Computed values

Ge–O scission by HF2⁻(aq) in the Ge(OH)2F-OSiH3 cluster representing the oxide of SiGe, explicit solvation by 3 further H2O, 1 mol dm⁻³ etchant, by an associative mechanism by LC-ωPBE-D3(BJ)/SMD//B3LYP-D4 (remark: this method missed its lab check) -> Gibbs free energy of the fourth transition state (Ge-O bond cleavage) relative to the separated reactants at 25 °C 13.6 kJ mol⁻¹, free energy of the product complex with respect to the isolated reactants at 25 °C -7.0 kJ mol⁻¹
aqueous reaction of H2SO4 with Si(NH2)3–N(SiH3)2 (a molecular model of silicon nitride) to cleave the Si–N linkage, associative mechanism, 3 additional explicit waters, preformed etchant complex at 1 mol/L by LC-ωPBE-D3(BJ)/SMD//B3LYP-D4 (remark: this method missed its lab check) -> G_rel (TS4, Si-O formation, 25 °C, zero at separated reactants) -64.6 kJ mol⁻¹, free energy ΔG of the fourth reaction intermediate referenced to infinitely separated reactants (adduct, 25 °C) -137.8 kJ mol⁻¹, free energy at 25 °C of the 5th transition state, with 2 H transfers, taking the separated reactants as zero -61.1 kJ mol⁻¹, relative free energy ΔG of the adduct IM5 at 25 °C (separated reactants taken as zero) -71.2 kJ mol⁻¹, Gibbs energy of the sixth activated complex (Si-N cleavage) minus the summed Gibbs energies of the isolated reactants at 25 °C -59.0 kJ mol⁻¹, free energy of the product complex with respect to the isolated reactants at 25 °C -119.8 kJ mol⁻¹
H2O2-induced oxidation in water of the Ge–Si linkage in a Ge(OH)3–SiH3 cluster representing SiGe, 3 additional explicit water molecules, 1 M etchant, stepwise oxidation by ωB97M-V/SMD//B3LYP-D4 (remark: this method missed its lab check; in ωB97M-V/SMD it lies below a neighboring minimum, so is no barrier from that side) -> free energy of the fourth transition state (Si–O bond breaking with hydrogen transfer) with respect to the isolated reactants at 25 °C 14.4 kJ mol⁻¹
water-induced splitting of the Si–N linkage of Si(NH2)(OH)2-NH2 (a molecular model of silicon nitride) in aqueous media, associative mechanism, in pure water, 3 extra water molecules treated explicitly by PBE0-D3(BJ)/SMD//B3LYP-D4 (remark: this method missed its lab check) -> Gibbs free energy of the fourth transition state (Si-N bond cleavage) relative to the separated reactants at 25 °C 0.2 kJ mol⁻¹, free energy of the product complex with respect to the isolated reactants at 25 °C -45.2 kJ mol⁻¹
the aqueous cleavage of the Si-N bond of Si(NH2)2F-NH2 (a cluster model of silicon nitride) by acid hydrolysis with H3O⁺, 3 further explicit waters, etchant at 1 mol/L, associative path by r2SCAN-D4/SMD//B3LYP-D4 (remark: this method missed its lab check; the vibrations don't confirm a saddle) -> G_rel (TS4, Si-O formation, 25 °C, zero at separated reactants) -47.0 kJ mol⁻¹
the aqueous cleavage of the Ge-Sn bond of GeF3-SnH3 (a cluster model of GeSn) by F⁻, 3 further explicit waters, etchant at 1 mol/L, associative path by ωB97M-V/C-PCM//B3LYP-D4 (remark: this method missed its lab check) -> G_rel (TS4, Ge-O formation, 25 °C, zero at separated reactants) 80.4 kJ mol⁻¹, Gibbs energy of the fourth intermediate relative to the separated reactants (with the bond broken and a new group on the center, 25 °C) 57.8 kJ/mol, free energy at 25 °C of the 5th transition state, with 2 H transfers, taking the separated reactants as zero 70.3 kJ mol⁻¹, free energy of the product complex with respect to the isolated reactants at 25 °C -27.6 kJ mol⁻¹
aqueous Si-N acid hydrolysis of Si(NH2)F2-NH2 (SiN cluster model) with H3O⁺, explicit solvation by 3 further H2O, 1 mol dm⁻³ etchant, by an associative mechanism by r2SCAN-D4/SMD//B3LYP-D4 (remark: this method missed its lab check) -> G_rel (TS4, Si-O formation, 25 °C, zero at separated reactants) -52.9 kJ mol⁻¹, relative free energy ΔG of the adduct IM5 at 25 °C (separated reactants taken as zero) -84.5 kJ mol⁻¹, Gibbs energy of the fifth transition state relative to the separated reactants (Si-N breaks and H transfer, 25 °C) -27.4 kJ/mol, free energy of the product complex with respect to the isolated reactants at 25 °C -119.4 kJ mol⁻¹
rupture of the Zr–O linkage of Zr(OH)3-OZr(OH)3 (a molecular model of ZrO2) in water on attack by HO2⁻ (whose O–O linkage stays intact), 3 additional explicit waters, etchant concentration 1 mol/L, via initial coordination of the entering group to the metal by r2SCAN-D4/SMD//B3LYP-D4 (remark: this method missed its lab check; includes the metal's uptake of water; the metal may hold too few waters; forms with a further bridge, which can be much lower, were left out) -> G_rel of the 4th TS (2 hydrogen transfers, 25 °C, zero at separated reactants) -105.4 kJ mol⁻¹, Gibbs energy of the fourth intermediate relative to the separated reactants (with the bond whole and a new group other than water on the metal, 25 °C) -133.7 kJ/mol, relative Gibbs energy of transition state 5 (Zr–O scission, 25 °C, separated reactants = 0) -87.8 kJ mol⁻¹, free energy of the product complex with respect to the isolated reactants at 25 °C -91.7 kJ mol⁻¹
aqueous reaction of H3PO4 with Si(NHSiH3)(NH2)2–NH2 (a molecular model of silicon nitride) to cleave the Si–N linkage, explicit solvation by 3 further H2O, 1 mol dm⁻³ etchant, by an associative mechanism by ωB97M-V/SMD//B3LYP-D4 (remark: this method missed its lab check) -> G_rel (TS4, Si-O formation, 25 °C, zero at separated reactants) -24.6 kJ mol⁻¹, free energy ΔG of the fourth reaction intermediate referenced to infinitely separated reactants (adduct, 25 °C) -103.7 kJ mol⁻¹, relative Gibbs energy of transition state 5 (Si–N scission, 25 °C, separated reactants = 0) -67.3 kJ mol⁻¹, free energy of the product complex with respect to the isolated reactants at 25 °C -115.6 kJ mol⁻¹
the aqueous cleavage of the Si-N bond of Si(NH2)2-NH in the ring Si(NH2)2NH(SiH2NH)2 (a cluster model of silicon nitride) by acid hydrolysis with H3O⁺, 3 further explicit waters, etchant at 1 mol/L, associative path by r2SCAN-D4/SMD//B3LYP-D4 (remark: this method missed its lab check; in ωB97M-V/SMD it lies below a neighboring minimum, so is no barrier from that side) -> G_rel of the 4th TS (H transfer, 25 °C, zero at separated reactants) -10.3 kJ mol⁻¹, G_rel (TS5, H transfer, 25 °C, zero at separated reactants) -7.7 kJ mol⁻¹
the aqueous cleavage of the Si-N bond of SiF3-N(SiH3)2 (a cluster model of silicon nitride) by HF with acetic acid, 3 further explicit waters, etchant at 1 mol/L, its parts already together, associative path by r2SCAN-D4/SMD//B3LYP-D4 (remark: this method missed its lab check; in ωB97M-V/SMD it lies below a neighboring minimum, so is no barrier from that side) -> G_rel of the 4th TS (H transfer, 25 °C, zero at separated reactants) -31.8 kJ mol⁻¹
aqueous cleavage of the Si-F bond of Si(OSiH3)3-F (a cluster model of fluorinated SiO2) by water, associative mechanism, in pure water, 3 extra water molecules treated explicitly by r2SCAN-D4/SMD//B3LYP-D4 (remark: this method missed its lab check) -> Gibbs energy of the fourth transition state relative to the separated reactants (Si-F breaks and 2 H transfers, 25 °C) 54.8 kJ/mol, free energy of the product complex with respect to the isolated reactants at 25 °C 27.7 kJ mol⁻¹
the aqueous cleavage of the Nb-O bond of NbO(OH)2-ONbO(OH)2 (a cluster model of Nb2O5) by H2O2 (keeping its O-O bond), 3 further explicit waters, etchant at 1 mol/L, a path on which the metal first binds the new group by r2SCAN-D4/SMD//B3LYP-D4 (remark: this method missed its lab check; no saddle was found, so a constrained structure stands in for it; includes the metal's uptake of water; the metal may hold too few waters; forms with a further bridge, which can be much lower, were left out) -> Gibbs free energy of the fourth transition state (Nb-O bond cleavage) relative to the separated reactants at 25 °C -18.7 kJ mol⁻¹
Si(NH2)2F-NHSiH3 + 2 HF reaction in water (Si–N cleavage, silicon nitride cluster model), associative mechanism, 3 additional explicit waters, preformed etchant complex at 1 mol/L by PBE0-D3(BJ)/SMD//B3LYP-D4 (remark: this method missed its lab check) -> G_rel of the 4th TS (2 hydrogen transfers, 25 °C, zero at separated reactants) -65.0 kJ mol⁻¹, free energy ΔG of the fourth reaction intermediate referenced to infinitely separated reactants (adduct, 25 °C) -75.4 kJ mol⁻¹, relative Gibbs energy of transition state 5 (Si–N scission, 25 °C, separated reactants = 0) -52.8 kJ mol⁻¹, free energy of the product complex with respect to the isolated reactants at 25 °C -134.5 kJ mol⁻¹
Si–O bond cleavage in Si(OH)F2-OSiH3 (a cluster model of SiO2) by F⁻ in aqueous solution, explicit solvation by 3 further H2O, 1 mol dm⁻³ etchant, by an associative mechanism by PBE0-D3(BJ)/SMD//B3LYP-D4 (remark: this method missed its lab check) -> Gibbs free energy of the fourth transition state (Si-O bond cleavage) relative to the separated reactants at 25 °C 44.2 kJ mol⁻¹, free energy of the product complex with respect to the isolated reactants at 25 °C -3.7 kJ mol⁻¹
reaction of the Ta2O5 model cluster TaO(OH)2-OTaO(OH)2 with HF2⁻ and NH4⁺ in water that breaks the Ta–O bond, reactants plus 3 explicit H2O, preformed etchant complex conc. 1 M, incoming group attaches to the metal first by ωB97M-V/C-PCM//B3LYP-D4 (remark: this method missed its lab check; no saddle was found, so a constrained structure stands in for it; in ωB97M-V/SMD it lies below a neighboring minimum, so is no barrier from that side; includes the metal's uptake of water; the metal may hold too few waters; forms with a further bridge, which can be much lower, were left out) -> Gibbs free energy of the fourth transition state (Ta-O bond cleavage) relative to the separated reactants at 25 °C -133.0 kJ mol⁻¹
aqueous reaction in which the HO2⁻ anion oxidizes the germanium–silicon bond of the SiGe model cluster Ge(SiH3)(OH)2-SiH3, 3 additional explicit water molecules, 1 M etchant, stepwise oxidation by LC-ωPBE-D3(BJ)/SMD//B3LYP-D4 (remark: this method missed its lab check) -> Gibbs energy of the fourth transition state relative to the separated reactants (Ge-O forms and O-O breaks, 25 °C) 63.2 kJ/mol, free energy of the product complex with respect to the isolated reactants at 25 °C -451.9 kJ mol⁻¹
water-induced splitting of the Si–N linkage of Si(NH2)F2-NHSiH3 (a molecular model of silicon nitride) in aqueous media, associative mechanism, in pure water, 3 extra water molecules treated explicitly by r2SCAN-D4/SMD//B3LYP-D4 (remark: this method missed its lab check) -> G_rel (TS4, Si-O formation, 25 °C, zero at separated reactants) 5.3 kJ mol⁻¹, free energy ΔG of the fourth reaction intermediate referenced to infinitely separated reactants (adduct, 25 °C) -5.0 kJ mol⁻¹, free energy at 25 °C of the 5th transition state, with 2 H transfers, taking the separated reactants as zero 3.7 kJ mol⁻¹, relative free energy ΔG of the adduct IM5 at 25 °C (separated reactants taken as zero) -49.5 kJ mol⁻¹, Gibbs energy of the sixth activated complex (Si-N cleavage) minus the summed Gibbs energies of the isolated reactants at 25 °C -28.7 kJ mol⁻¹, free energy of the product complex with respect to the isolated reactants at 25 °C -64.9 kJ mol⁻¹
oxidation by H2O2(aq) combined with H3O⁺ of the indium-arsenic bond in the In(OH)2(H2O)-AsH2 cluster used to model InAs, stepwise oxidation mechanism, with 3 additional explicit waters, etchant as a preformed complex at 1 M by LC-ωPBE-D3(BJ)/SMD//B3LYP-D4 (remark: this method missed its lab check; the vibrations don't confirm a saddle; includes the metal's uptake of water; the metal may hold too few waters) -> Gibbs free energy of the fourth transition state (In-As bond cleavage) relative to the separated reactants at 25 °C -312.9 kJ mol⁻¹
aqueous cleavage of the Si-O bond of SiF3-OSO2OH (a cluster model of SiO2 in sulfuric acid) by acid hydrolysis with H3O⁺, explicit solvation by 3 further H2O, 1 mol dm⁻³ etchant, by an associative mechanism by r2SCAN-D4/SMD//B3LYP-D4 (remark: this method missed its lab check; probably too high, as the hydronium must stay beside the bond) -> Gibbs free energy of the fourth transition state (Si-O bond cleavage) relative to the separated reactants at 25 °C 10.2 kJ mol⁻¹, free energy of the product complex with respect to the isolated reactants at 25 °C -8.3 kJ mol⁻¹
the aqueous cleavage of the Al-O bond of Al(OH)2(H2O)-OSi(OH)3 (a cluster model of a silicate of Al) by HF2⁻ with NH4⁺, 3 further explicit waters, etchant at 1 mol/L, its parts already together, a path on which the metal first binds the new group by PBE0-D3(BJ)/SMD//B3LYP-D4 (remark: this method missed its lab check; in ωB97M-V/SMD it lies below a neighboring minimum, so is no barrier from that side; includes the metal's uptake of water; the metal may hold too few waters; forms with a further bridge, which can be much lower, were left out) -> Gibbs free energy of the fourth transition state (Al-O bond cleavage) relative to the separated reactants at 25 °C -46.6 kJ mol⁻¹
aqueous reaction of HF with Si(NH2)3–NHSiF3 (a molecular model of silicon nitride) to cleave the Si–N linkage, explicit solvation by 3 further H2O, 1 mol dm⁻³ etchant, by an associative mechanism by ωB97M-V/SMD//B3LYP-D4 (remark: this method missed its lab check) -> Gibbs free energy of the fourth transition state (Si-N bond cleavage) relative to the separated reactants at 25 °C 13.5 kJ mol⁻¹, free energy of the product complex with respect to the isolated reactants at 25 °C -70.4 kJ mol⁻¹
the aqueous cleavage of the Si-N bond of SiF3-NH2 (a cluster model of silicon nitride) by HF2⁻, 3 further explicit waters, etchant at 1 mol/L, associative path by DLPNO-CCSD(T)/CBS//B3LYP-D4 plus ωB97M-V/SMD solvation (remark: this method missed its lab check) -> free energy of the fourth transition state (Si–N bond breaking with hydrogen transfer) with respect to the isolated reactants at 25 °C -31.8 kJ mol⁻¹, free energy of the product complex with respect to the isolated reactants at 25 °C -97.7 kJ mol⁻¹
Si-N bond breaking by aqueous NH4⁺/HF2⁻ etchant in the Si nitride model cluster SiF3-NHSiH3, associative mechanism, 3 additional explicit waters, preformed etchant complex at 1 mol/L by ωB97M-V/C-PCM//B3LYP-D4 (remark: this method missed its lab check; no saddle was found, so a constrained structure stands in for it) -> Gibbs free energy of the fourth transition state (Si-N bond cleavage) relative to the separated reactants at 25 °C -46.5 kJ mol⁻¹